With r2SCAN meta-GGA, we obtain for Ti diffusion along the symmetric tilt grain boundary of hcp Ru with boundary plane (10-12) and tilt axis [1-210] (remark: this method missed its lab check; may depend on the cell's width) a change in diffusion activation energy from bulk to boundary (direction of lowest activation energy) of -1.40 eV and an activation energy in the easiest direction minus the bulk value, plus the segregation energy of -1.78 eV.